crystal	space group	system	functional	remark	result
HfO2 (amorphous, surface OH: 6.7 nm⁻²)	-	band of the Hf-Cl stretch of Cl bonded to Hf (mixed with the antisymmetric Hf-O stretch of OH bonded to two Hf; Hf-O stretch of OH bonded to two Hf; 2 modes per cell) at the reacting site before the step O-H* + O-HfCl3* → (O)2HfCl2* + HCl (earlier: HfCl4 binds at O-H and loses Cl as HCl), lateral cell size 1.2 nm²	DFT (PBEsol)	such values missed their lab check in r2SCAN+rVV10; one small patch, and a learned potential made the glass; less sure, as it couples to atoms that were held	intensity-weighted harmonic frequency ΣI_iω_i/ΣI_i 367 cm⁻¹
α-cristobalite SiO2(101) with 4.9 single silanols per nm²	-	band of the O-H stretch of weakly hydrogen-bonded OH bonded to Si (one mode per cell) at the reacting site after the step O-H* + Hf(OiPr)4 → O-Hf(OiPr)3* + iPrOH, 1.6 nm² cell	r2SCAN+rVV10	such values missed their lab check in r2SCAN+rVV10; the product may have lower forms	harmonic frequency 3744 cm⁻¹; harmonic vibrational frequency upon H-to-D isotopic substitution 2727 cm⁻¹
(2×1)-reconstructed Si(100) surface with each dimer capped by one OH and one H and all OH on the same side of the row	-	band of the Mo-O stretch of O bonded to Mo and Si (mixed with the Si-O stretch of O bonded to Mo and Si; one mode per cell) at the reacting site before the step O-H* + O-MoO2Cl* → (O)2MoO2* + HCl (earlier: MoO2Cl2 binds at O-H and loses Cl as HCl), lateral cell size 1.2 nm²	r2SCAN+rVV10	-	harmonic frequency 873 cm⁻¹; harmonic vibrational frequency upon H-to-D isotopic substitution 873 cm⁻¹
3C-silicon carbide	-	O–C complex (O_C–C_Si), 3C polytype, charge +1, C3v symmetry, local vibrational mode: the 2nd highest of 2, mostly of atoms other than the defect's C and O, 2-fold degenerate, in a phonon gap	DFT (r2SCAN)	its lab check passed, but had no case like this	harmonic vibrational frequency 706 cm⁻¹
hexagonal gallium nitride	-	Mn–Be complex (Mn_Ga–Be_Ga), charge +1, Cs symmetry, local vibrational mode: the 2nd highest of 3 found about its light atoms, in a phonon gap	PBEsol at r2SCAN's lattice	its lab check passed, but had no case like this	harmonic vibrational frequency 448 cm⁻¹
bare (0001)-oriented Ru	-	band of the skeletal bend at CH bonded to two C and Ru (mixed with the skeletal bend at CH bonded to two C and two Ru; antisymmetric Ru-C stretch of CH bonded to two C and Ru; the 4th highest in wavenumber of 4 such; one mode per cell) at the reacting site after the step RuCp2 → C10H9Ru* + H* (RuCp2 dissociates at a C-H bond of a ring), lateral cell size 1.0 nm²	DFT (PBEsol)	such values missed their lab check in r2SCAN+rVV10; the product may have lower forms	harmonic frequency 552 cm⁻¹
fluorinated MgO(111), with 13.1 bridging F per nm²	-	band of the antisymmetric Mg-F stretch of F bonded to three Mg (mixed with the Mg-F stretch of F bonded to three Mg; motion of the slab's own bonds; 15 modes per cell), lateral cell size 0.9 nm²	r2SCAN+rVV10	such values missed their lab check in r2SCAN+rVV10	intensity-weighted harmonic frequency ΣI_iω_i/ΣI_i 414 cm⁻¹
β-Si3N4(0001) with 6.0 NH2 and 6.0 NH per nm²	-	band of the N-H stretch of weakly hydrogen-bonded NH bonded to two Si (the higher in wavenumber of 2 such; one mode per cell) at the reacting site before the step N-HfCl3* + NH3 → N-HfCl2(NH2)* + HCl (earlier: HfCl4 binds at N-H and loses Cl as HCl), 1.5 nm² cell	rev-vdW-DF2	such values missed their lab check in r2SCAN+rVV10	harmonic frequency 3389 cm⁻¹
hexagonal lanthanum oxide	P-3m1	Si replacing La, charge +1, nearly C3v symmetry, local vibrational mode: the 3rd highest of 3, mainly a stretch of O-Si	RPBE at r2SCAN's lattice	its lab check passed, but had no case like this	harmonic vibrational frequency 750 cm⁻¹
bare (111)-oriented Rh	-	band of the antisymmetric deformation of CH3 bonded to two Rh (mixed with the umbrella of CH3 bonded to two Rh; the higher in wavenumber of 2 such; one mode per cell) at the reacting site after the step AlMe3 → AlMe2* + Me*, lateral cell size 1.0 nm²	DFT (PBEsol)	such values missed their lab check in r2SCAN+rVV10; the product may have lower forms	harmonic frequency 1486 cm⁻¹
Cu2O	Pn-3m	N on O's site next to a vacancy of O, charge -1, Cs but nearly C3v symmetry, local vibrational mode: the 3rd highest of 3	RPBE at r2SCAN's lattice	its lab check passed, but had no case like this; the structure may be metastable in r2SCAN	harmonic vibrational frequency 680 cm⁻¹
bixbyite yttrium oxide	-	O–Si complex (O_i–Si_Y), charge -1, C1 symmetry, local vibrational mode: the 2nd highest of 5 found about its light atoms	RPBE at r2SCAN's lattice	its lab check passed, but had no case like this	harmonic vibrational frequency 866 cm⁻¹
InGaZnO4 (amorphous, surface OH: 6.9 nm⁻²)	-	band of the umbrella of CH3 bonded to Si (2 modes per cell) at the reacting site before the step O-H* + O-SiMe2(NMe2)* → (O)2SiMe2* + HNMe2 (earlier: SiMe2(NMe2)2 binds at O-H and loses NMe2 as HNMe2), lateral cell size 1.2 nm²	DFT (PBEsol)	such values missed their lab check in r2SCAN+rVV10; one small patch, and a learned potential made the glass	intensity-weighted harmonic frequency ΣI_iω_i/ΣI_i 1214 cm⁻¹
hydroxylated (0001) surface of α-Al2O3 at a bridging OH coverage of 15.3 nm⁻²	-	band of the Al-O stretch of OH bonded to two Al and Zn (one mode per cell) at the reacting site after the step O-SiMe3* + ZnEt2 → O-ZnEt* + SiMe3Et (earlier: SiMe3(NMe2) binds at O-H and loses NMe2 as HNMe2), lateral cell size 1.4 nm²	r2SCAN+rVV10	such values missed their lab check in r2SCAN+rVV10; the product may have lower forms; less sure, as it couples to atoms that were held	harmonic frequency 670 cm⁻¹
bare (110)-oriented Mo	-	band of the umbrella of CH3 bonded to C (one mode per cell) at the reacting site after the step Pt(MeCp)Me3 → Pt(MeCp)Me2* + Me*, lateral cell size 1.1 nm²	r2SCAN+rVV10	such values missed their lab check in r2SCAN+rVV10; other bonds also changed, which the equation doesn't show; the product may have lower forms	harmonic frequency 1379 cm⁻¹; harmonic vibrational frequency upon H-to-D isotopic substitution 1072 cm⁻¹
bare (111)-oriented Ir	-	band of the antisymmetric deformation of CH3 bonded to N (the lower in wavenumber of 2 such; 2 modes per cell) at the reacting site before the step SiMe3* → SiMe2* + Me* (earlier: SiMe3(NMe2) dissociates at its bond to NMe2), lateral cell size 1.0 nm²	r2SCAN+rVV10	such values missed their lab check in r2SCAN+rVV10	intensity-weighted harmonic frequency ΣI_iω_i/ΣI_i 1401 cm⁻¹; harmonic vibrational frequency upon H-to-D isotopic substitution 1007 cm⁻¹